Relaxed structures from a DFT study of an ordered monolayer of the amine C18H39N (R-NH2 → RNH2*, R = octadecyl) on bare tetragonal W2N(001), of the β-Mo2N type

They can include metastable forms, forms that only their symmetry keeps from distorting, and reference structures, such as a clean host or a free molecule. Many lattices were held, and may come from another functional. Learned potentials proposed many of the starting structures, and made any amorphous part.

A slab (18 C, 39 H, 5 N and 8 W atoms), relaxed in rev-vdW-DF2 with the first 6 atoms held:
70
Lattice="3.0256 -3.0256 0 3.0256 3.0256 0 0 0 48" pbc="T T F"
W 3.026 0 1
N 1.513 -1.513 1.143
W 0 0 1.286
W 1.513 1.513 2.96
N 3.026 0 3.103
W 1.513 -1.513 3.246
N 4.529 -1.508 5.059
W 0.012 -0.011 5.145
W 3.025 0.007 5.381
W 4.554 1.484 7.035
W 4.546 -1.475 7.165
N 0.045 -0.001 7.328
H 1.975 0.163 9.309
N 1.836 1.19 9.377
H 2.778 1.573 9.575
H 2.896 -1.812 10.084
C 3.903 -1.543 10.464
H 3.903 -0.45 10.627
H 1.25 -0.362 11.498
C 1.2 0.717 11.745
H 2.212 0.998 12.1
H 5.225 0.667 12.5
C 3.212 -2.1 12.87
H 3.173 -1.028 13.143
H 3.575 2.05 13.829
C 0.498 0.092 14.113
H 1.509 0.355 14.483
H 4.525 0.01 14.871
C 5.537 0.263 15.246
H 2.467 -1.698 15.542
H 2.872 1.368 16.173
C 2.821 2.432 16.473
H 0.806 -0.339 16.851
H 3.821 -0.687 17.225
C 4.832 -0.438 17.605
H 4.785 0.624 17.912
H 2.16 0.658 18.517
C 2.112 1.72 18.826
H 3.122 1.97 19.207
H 3.111 -1.402 19.578
C 4.122 -1.154 19.958
H 4.076 -0.093 20.268
H 1.449 -0.061 20.867
C 1.403 1.001 21.177
H 2.414 1.249 21.556
H 2.403 -2.12 21.933
C 3.415 -1.872 22.311
H 3.371 -0.811 22.62
H 3.767 2.248 23.224
C 0.698 0.285 23.53
H 1.711 0.532 23.906
H 4.726 0.199 24.292
C 2.715 -2.582 24.667
H 2.675 -1.519 24.973
H 3.052 1.539 25.587
C 3.022 2.604 25.888
H 1.014 -0.183 26.256
H 4.028 -0.479 26.661
C 5.047 -0.245 27.03
H 5.022 0.82 27.329
H 2.328 0.852 27.964
C 2.322 1.919 28.256
H 3.347 2.14 28.614
H 3.335 -1.11 29.036
C 4.358 -0.898 29.402
H 4.359 0.169 29.689
H 1.597 0.196 30.389
C 1.619 1.271 30.634
H 2.614 1.495 31.052
H 3.902 -1.577 31.427

A slab (18 C, 39 H, 5 N and 8 W atoms), relaxed in rev-vdW-DF2 with the first 6 atoms held:
70
Lattice="3.0256 -3.0256 0 3.0256 3.0256 0 0 0 48" pbc="T T F"
W 3.026 0 1
N 1.513 -1.513 1.143
W 0 0 1.286
W 1.513 1.513 2.96
N 3.026 0 3.103
W 1.513 -1.513 3.246
W 3.027 -3.023 5.143
N 1.517 1.516 5.059
W 3.029 0 5.388
W 1.518 -1.503 7.039
W 1.497 1.486 7.169
N 6.028 -0.014 7.316
H 4.834 -0.317 9.437
N 1.708 1.679 9.421
H 2.648 1.289 9.604
H 2.766 -1.489 10.104
C 3.782 -1.744 10.474
H 0.802 0.182 10.579
H 4.108 0.059 11.586
C 4.078 -1.03 11.792
H 2.07 1.723 12.138
H 2.052 -1.039 12.551
C 3.07 -1.289 12.911
H 3.052 -2.366 13.162
H 3.41 0.6 13.902
C 3.374 -0.474 14.17
H 4.39 -0.729 14.531
H 1.354 -0.424 14.945
C 2.372 -0.671 15.307
H 2.341 -1.74 15.591
H 2.727 1.242 16.25
C 2.687 0.175 16.541
H 3.704 -0.078 16.904
H 0.67 0.247 17.32
C 1.688 0.002 17.684
H 1.654 -1.063 17.983
H 2.043 1.926 18.607
C 2.005 0.862 18.908
H 3.022 0.614 19.273
H 3.014 -2.082 19.687
C 1.006 0.695 20.052
H 0.967 -0.369 20.353
H 4.386 -0.405 20.976
C 4.35 -1.47 21.276
H 2.342 1.309 21.64
H 2.333 -1.394 22.056
C 3.351 -1.64 22.42
H 3.316 -2.705 22.719
H 3.702 0.284 23.348
C 3.667 -0.781 23.645
H 4.684 -1.028 24.01
H 1.648 -0.715 24.422
C 2.666 -0.955 24.788
H 2.636 -2.02 25.088
H 3.001 0.971 25.718
C 2.975 -0.095 26.014
H 3.994 -0.333 26.378
H 0.956 -0.044 26.792
C 1.976 -0.279 27.157
H 1.953 -1.345 27.451
H 2.288 1.646 28.096
C 2.279 0.578 28.386
H 3.303 0.354 28.744
H 3.29 -2.443 29.162
C 1.286 0.371 29.53
H 1.287 -0.696 29.819
H 4.575 -0.722 30.516
C 1.571 1.228 30.762
H 2.564 1.005 31.184
H 3.851 -1.975 31.553

A slab (18 C, 39 H, 5 N and 8 W atoms), relaxed in rev-vdW-DF2 with the first 6 atoms held:
70
Lattice="3.0256 -3.0256 0 3.0256 3.0256 0 0 0 48" pbc="T T F"
W 3.026 0 1
N 1.513 -1.513 1.143
W 0 0 1.286
W 1.513 1.513 2.96
N 3.026 0 3.103
W 1.513 -1.513 3.246
W 6.044 0.003 5.142
N 1.508 1.508 5.058
W 3.023 -0.003 5.387
W 4.516 1.507 7.038
W 1.541 1.53 7.169
N 3.037 -2.995 7.311
N 4.296 -1.651 9.411
H 3.259 -1.596 9.399
H 1.511 0.388 9.607
H 4.646 0.271 10.141
C 4.79 -0.774 10.486
H 2.852 2.085 10.599
H 2.946 -0.894 11.566
C 4.026 -1.024 11.784
H 1.121 0.941 12.082
H 4.347 0.941 12.63
C 4.401 -0.116 12.954
H 5.453 -0.297 13.249
H 2.439 -0.11 13.851
C 3.483 -0.318 14.16
H 3.5 -1.385 14.458
H 3.836 1.613 15.072
C 3.824 0.548 15.372
H 4.854 0.316 15.711
H 1.825 0.601 16.19
C 2.851 0.361 16.536
H 2.83 -0.706 16.826
H 3.202 2.28 17.473
C 3.178 1.212 17.762
H 4.2 0.969 18.115
H 4.193 -1.758 18.561
C 2.19 1.025 18.914
H 2.164 -0.044 19.202
H 5.565 -0.085 19.857
C 2.511 1.872 20.145
H 3.531 1.627 20.5
H 3.524 -1.095 20.939
C 4.545 -1.341 21.293
H 1.49 0.616 21.58
H 4.899 0.573 22.238
C 4.867 -0.496 22.525
H 2.861 2.281 22.881
H 2.854 -0.435 23.316
C 3.874 -0.68 23.673
H 3.845 -1.747 23.963
H 4.224 1.238 24.61
C 4.194 0.171 24.902
H 5.215 -0.074 25.258
H 2.181 0.229 25.693
C 3.203 -0.01 26.051
H 3.177 -1.076 26.347
H 3.549 1.914 26.975
C 3.521 0.849 27.274
H 4.543 0.609 27.63
H 1.511 0.91 28.07
C 2.533 0.674 28.427
H 2.508 -0.39 28.729
H 2.884 2.602 29.331
C 2.855 1.542 29.643
H 3.875 1.304 29.997
H 3.864 -1.405 30.477
C 1.866 1.379 30.797
H 1.861 0.345 31.177
H 2.118 2.044 31.638

A slab (36 C, 78 H, 14 N and 24 W atoms), relaxed in rev-vdW-DF2 with the first 18 atoms held:
152
Lattice="-3.0256 9.0769 0 -6.0513 0 0 0 0 48" pbc="T T F"
W -3.026 0 1
W -6.051 3.026 1
W -3.026 6.051 1
N -1.513 1.513 1.143
N -4.538 4.538 1.143
N -7.564 7.564 1.143
W 0 0 1.286
W -3.026 3.026 1.286
W -6.051 6.051 1.286
W -4.538 1.513 2.96
W -1.513 4.538 2.96
W -4.538 7.564 2.96
N -3.026 0 3.103
N -6.051 3.026 3.103
N -3.026 6.051 3.103
W -1.513 1.513 3.246
W -4.538 4.538 3.246
W -7.564 7.564 3.246
N -1.515 4.535 5.046
N -4.537 1.51 5.101
W -3.032 3.035 5.139
N -4.532 7.551 5.067
W -0.002 0.005 5.166
W -6.058 6.043 5.15
W -6.049 3.043 5.373
W -3.025 6.048 5.379
W -6.035 9.065 5.377
W -1.529 1.523 7.009
W -4.552 4.537 7.027
W -7.56 7.573 7.019
W -4.519 1.491 7.146
W -7.552 4.537 7.16
W -4.498 7.599 7.173
N -3.028 3.038 7.327
N -6.041 6.075 7.34
N -6.042 0.027 7.375
H -5.818 8.414 9.272
N -1.62 4.432 9.408
N -4.956 7.851 9.396
H -6.568 2.646 9.5
H -2.615 4.181 9.498
H -5.256 6.927 9.739
H -7.588 5.382 9.792
H -0.636 0.337 9.934
H -4.986 4.525 9.888
H -8.361 7.381 10.024
C -6.838 3.472 10.189
C -4.089 8.511 10.403
C -5.575 4.105 10.741
H -4.271 2.386 10.759
C -2.98 7.594 10.887
H -1.381 3.049 11.015
H -3.416 6.625 11.207
H -4.708 8.835 11.265
H -5.837 4.947 11.412
C -4.737 3.073 11.497
H -4.744 0.071 11.705
H -2.988 4.323 11.801
H -6.435 7.051 11.757
C -8.236 8.202 12.041
H -5.405 2.445 12.118
H -2.434 1.903 12.434
C -3.667 3.685 12.4
C -7.157 7.259 12.571
H -7.617 6.284 12.827
H -2.875 8.469 12.866
H -4.146 4.366 13.128
C -2.849 2.637 13.155
H -7.094 3.82 13.328
H -4.58 6.683 13.409
H -5.957 8.776 13.547
H -3.523 2.056 13.814
C -6.396 7.789 13.786
H -6.512 1.466 14.002
C -1.713 3.231 13.987
C -5.291 6.838 14.245
H -5.732 5.844 14.459
H -7.107 7.961 14.618
C -0.893 2.18 14.732
H -2.131 3.954 14.714
H -5.149 3.371 14.943
H -2.712 6.22 15.05
H -4.084 8.319 15.262
H -1.566 1.582 15.377
C -4.521 7.324 15.472
H -4.58 1.001 15.612
C -5.824 2.773 15.586
C -3.411 6.364 15.898
H -3.848 5.367 16.104
C -5.01 1.721 16.337
H -6.258 3.486 16.313
H -5.225 7.469 16.315
H -3.211 2.906 16.543
H -6.872 5.734 16.688
H -8.243 7.834 16.915
H -5.687 1.129 16.984
C -2.629 6.838 17.121
H -2.646 0.542 17.222
C -3.889 2.314 17.189
C -7.567 5.877 17.539
H -1.951 4.88 17.748
C -3.079 1.262 17.944
H -4.32 3.032 17.912
H -3.327 6.98 17.97
H -1.28 2.446 18.161
H -4.971 5.255 18.331
H -6.35 7.353 18.549
H -3.76 0.671 18.588
H -0.722 0.078 18.831
C -1.961 1.852 18.802
C -6.782 6.355 18.76
C -5.666 5.401 19.181
H -6.097 4.404 19.398
H -2.395 2.568 19.527
C -1.155 0.796 19.556
H -7.479 6.499 19.609
H -5.405 1.975 19.782
H -3.072 4.783 19.979
H -1.839 0.204 20.195
H -4.45 6.887 20.179
C -6.09 1.381 20.419
C -4.881 5.891 20.398
H -7.875 8.685 20.447
C -3.766 4.94 20.829
H -6.525 2.096 21.144
H -4.199 3.946 21.055
C -5.29 0.32 21.173
H -5.579 6.042 21.244
H -3.485 1.489 21.424
H -7.234 4.296 21.639
H -2.521 6.419 21.803
H -2.954 8.8 21.801
C -2.975 5.437 22.039
C -4.181 0.898 22.052
H -5.991 8.189 22.092
C -1.88 4.468 22.483
H -2.332 3.483 22.709
H -4.621 1.612 22.774
C -6.421 8.909 22.814
H -3.67 5.618 22.883
H -1.561 0.984 23.076
H -5.318 3.821 23.297
H -7.12 8.328 23.444
H -6.695 5.937 23.475
C -2.281 0.413 23.685
C -7.139 4.95 23.699
C -6.037 3.976 24.118
H -4.748 8.7 24.212
H -2.69 1.099 24.445
H -6.456 2.992 24.384
H -1.783 5.113 24.543
H -5.474 4.347 24.989

A slab (36 C, 78 H, 14 N and 24 W atoms), relaxed in rev-vdW-DF2 with the first 18 atoms held:
152
Lattice="-3.0256 9.0769 0 -6.0513 0 0 0 0 48" pbc="T T F"
W -3.026 0 1
W -6.051 3.026 1
W -3.026 6.051 1
N -1.513 1.513 1.143
N -4.538 4.538 1.143
N -7.564 7.564 1.143
W 0 0 1.286
W -3.026 3.026 1.286
W -6.051 6.051 1.286
W -4.538 1.513 2.96
W -1.513 4.538 2.96
W -4.538 7.564 2.96
N -3.026 0 3.103
N -6.051 3.026 3.103
N -3.026 6.051 3.103
W -1.513 1.513 3.246
W -4.538 4.538 3.246
W -7.564 7.564 3.246
N -4.541 1.514 5.048
N -7.558 4.529 5.059
N -4.539 7.563 5.101
W -0.005 0.008 5.152
W -3.029 3.029 5.151
W -6.053 6.052 5.152
W -3.028 0.019 5.371
W -6.052 3.022 5.383
W -3.018 6.037 5.376
W -1.538 1.51 7.028
W -4.543 4.549 7.03
W -7.569 7.569 7.01
W -4.519 7.555 7.141
W -4.537 1.505 7.161
W -7.542 4.567 7.17
N -0.006 0.012 7.346
N -3.024 3.044 7.34
N -6.046 6.076 7.355
N -4.642 1.518 9.41
N -1.785 4.923 9.388
H -2.701 5.405 9.368
H -5.617 1.816 9.541
H -7.589 8.491 9.508
H -7.143 5.645 9.636
H -4.058 2.297 9.744
H -1.781 2.864 9.831
H -2.248 0.392 9.93
C -4.381 0.274 10.188
C -1.777 3.821 10.39
H -5.672 7.161 10.526
H -5.705 3.989 10.648
C -2.976 0.199 10.749
H -5.113 0.195 11.009
H -2.701 3.866 11
C -6.605 3.892 11.293
C -5.735 7.896 11.356
H -2.835 0.987 11.515
H -3.598 8.073 11.532
H -6.533 1.749 11.569
H -6.647 4.812 11.907
H -6.596 7.596 11.987
H -4.114 5.696 12.053
C -6.48 2.663 12.192
C -4.456 7.83 12.186
H -4.327 2.783 12.36
C -4.211 6.47 12.84
H -1.305 2.608 12.866
C -5.2 2.632 13.026
H -4.485 8.612 12.971
H -5.026 0.477 13.094
H -8.136 6.727 13.141
H -5.1 6.187 13.438
H -5.195 3.488 13.727
H -2.632 4.317 13.659
C -2.975 6.453 13.74
C -5.02 1.328 13.801
H -2.873 1.508 13.984
C -2.726 5.11 14.426
H -5.894 1.171 14.463
H -3.074 7.243 14.51
H -6.482 8.209 14.52
C -3.741 1.274 14.633
H -6.647 5.354 14.717
H -3.615 4.84 15.03
H -1.177 2.958 15.274
C -7.54 5.101 15.323
C -6.54 8.995 15.299
H -3.765 2.068 15.404
H -1.378 0.129 15.549
H -7.423 8.74 15.919
C -1.258 3.764 16.028
H -4.966 6.807 16.046
H -7.628 5.905 16.078
C -5.285 8.945 16.167
H -5.178 4.001 16.319
H -2.149 3.517 16.637
C -5.05 7.587 16.827
H -2.322 0.651 16.948
H -5.765 1.603 16.852
C -6.071 3.746 16.923
H -2.92 7.825 17.118
H -5.94 7.316 17.429
C -5.843 2.402 17.615
H -3.475 5.417 17.615
H -6.155 4.544 17.686
C -3.811 7.554 17.72
H -3.711 2.636 17.904
H -6.734 2.15 18.223
H -4.285 0.232 18.407
C -3.573 6.202 18.39
C -4.602 2.372 18.507
H -3.898 8.338 18.496
H -7.498 6.451 18.699
H -4.467 5.928 18.984
C -4.372 1.02 19.181
H -2.003 4.045 19.212
H -4.685 3.16 19.28
C -2.342 6.182 19.295
H -2.241 1.246 19.482
H -5.266 0.755 19.78
C -2.106 4.836 19.98
H -5.849 7.924 19.985
C -3.136 0.987 20.08
H -2.44 6.974 20.062
H -6.036 5.106 20.304
H -3.003 4.567 20.571
H -6.574 2.692 20.794
C -5.941 8.711 20.758
H -3.221 1.777 20.85
C -6.932 4.824 20.893
H -3.814 8.944 21.082
H -6.84 8.45 21.349
C -6.688 3.476 21.569
H -4.396 6.539 21.552
H -7.044 5.608 21.665
C -4.714 8.674 21.669
H -4.567 3.745 21.915
H -1.536 3.195 22.15
C -4.491 7.315 22.334
H -1.785 0.376 22.448
H -5.131 1.326 22.352
C -5.468 3.455 22.491
H -8.398 7.53 22.679
H -5.39 7.046 22.919
C -5.231 2.092 23.143
C -3.262 7.281 23.242
H -5.585 4.226 23.277
H -3.088 2.323 23.483
H -6.126 1.808 23.727
H -3.118 6.285 23.691
C -3.999 2.06 24.047
H -3.352 8.011 24.063
H -3.843 1.061 24.485
H -4.093 2.78 24.876

A slab (36 C, 78 H, 14 N and 24 W atoms), relaxed in rev-vdW-DF2 with the first 18 atoms held:
152
Lattice="-3.0256 9.0769 0 -6.0513 0 0 0 0 48" pbc="T T F"
W -3.026 0 1
W -6.051 3.026 1
W -3.026 6.051 1
N -1.513 1.513 1.143
N -4.538 4.538 1.143
N -7.564 7.564 1.143
W 0 0 1.286
W -3.026 3.026 1.286
W -6.051 6.051 1.286
W -4.538 1.513 2.96
W -1.513 4.538 2.96
W -4.538 7.564 2.96
N -3.026 0 3.103
N -6.051 3.026 3.103
N -3.026 6.051 3.103
W -1.513 1.513 3.246
W -4.538 4.538 3.246
W -7.564 7.564 3.246
N -4.537 1.518 5.096
N -7.564 4.545 5.094
N -4.538 7.561 5.053
W -3.029 3.032 5.168
W -6.043 6.049 5.153
W -3.032 9.065 5.151
W -6.053 3.026 5.372
W -3.034 6.072 5.376
W -6.048 9.062 5.371
W -1.476 1.546 7.025
W -7.567 7.554 7.03
W -4.533 1.477 7.121
W -4.548 4.532 7.067
W -1.557 4.529 7.123
W -4.541 7.615 7.171
N -6.065 6.054 7.329
N -6.041 0.003 7.37
N -3.026 2.993 7.374
H -5.451 3.369 9.19
N -4.819 4.182 9.338
H -5.476 6.803 9.439
N -4.761 7.543 9.417
H -2.957 0.147 9.642
H -5.432 4.9 9.749
H -0.488 0.807 9.84
H -3.163 3.001 9.821
H -3.901 7.149 9.815
H -2.353 5.367 9.862
C -3.763 3.788 10.311
C -5.25 8.673 10.26
C -1.098 0.506 10.716
C -2.857 4.928 10.752
H -1.555 1.436 11.1
H -5.78 8.263 11.144
H -4.242 3.343 11.203
H -3.463 5.73 11.22
H -1.237 3.616 11.313
H -4.497 1.09 11.425
H -6.292 5.885 11.445
H -2.74 8.062 11.445
C -1.825 4.436 11.77
C -3.234 8.986 11.807
C -5.184 0.89 12.269
C -6.919 5.513 12.281
H -5.667 1.86 12.508
H -2.352 3.99 12.636
H -7.499 6.391 12.625
H -3.86 8.687 12.673
H -4.311 6.281 13.035
H -2.601 1.56 13.051
H -5.511 4.086 13.104
H -6.948 8.519 13.269
C -6.024 5.016 13.42
C -4.387 0.423 13.485
C -3.301 1.414 13.897
C -4.98 6.032 13.881
H -3.764 2.404 14.08
H -5.485 6.979 14.152
H -5.075 0.252 14.336
H -6.663 4.73 14.278
H -0.71 2.084 14.642
H -2.357 6.69 14.601
H -3.679 4.575 14.818
H -5.092 9.069 14.961
C -2.511 0.992 15.133
C -4.138 5.553 15.065
C -1.403 1.976 15.499
C -3.039 6.539 15.46
H -1.846 2.98 15.657
H -3.493 7.53 15.658
H -4.798 5.367 15.934
H -3.2 0.872 15.992
H -4.862 2.655 16.236
H -6.481 7.205 16.178
H -1.785 5.109 16.496
H -6.228 0.567 16.587
C -0.614 1.572 16.742
C -2.227 6.108 16.681
C -7.165 7.092 17.04
C -5.552 2.556 17.096
H -5.991 3.562 17.247
H -7.606 8.095 17.205
H -2.903 5.983 17.548
H -1.304 1.471 17.602
H -2.958 3.237 17.83
H -4.561 7.771 17.76
H -5.925 5.682 18.119
H -4.327 1.15 18.191
C -4.762 2.158 18.34
C -6.363 6.688 18.277
C -5.247 7.673 18.623
C -3.648 3.141 18.691
H -4.085 4.148 18.839
H -5.684 8.679 18.775
H -7.045 6.585 19.142
H -5.452 2.061 19.201
H -7.103 3.823 19.434
H -8.696 8.358 19.358
H -4.015 6.269 19.715
H -2.424 1.735 19.787
C -2.86 2.743 19.936
C -4.451 7.276 19.866
C -3.336 8.259 20.218
C -1.747 3.726 20.291
H -0.746 0.189 20.37
H -2.185 4.733 20.438
H -5.14 7.178 20.727
H -3.552 2.646 20.795
H -6.788 8.941 20.984
H -5.201 4.41 21.068
H -8.158 6.852 21.308
H -6.574 2.323 21.39
C -7.016 3.327 21.541
C -8.599 7.856 21.464
C -7.49 8.839 21.834
C -5.91 4.313 21.913
H -4.903 0.767 21.985
H -6.351 5.319 22.053
H -3.243 7.749 22.318
H -1.663 3.223 22.393
H -1.864 0.452 22.616
H -3.316 5.013 22.713
H -6.287 7.425 22.938
H -4.713 2.909 23.034
C -6.716 8.433 23.089
C -5.146 3.917 23.176
C -2.577 0.338 23.45
C -4.038 4.905 23.539
H -2.986 1.338 23.67
H -4.452 5.906 23.746
H -7.422 8.338 23.935
H -5.858 3.826 24.018
H -2.011 0.007 24.335
H -3.481 4.584 24.433
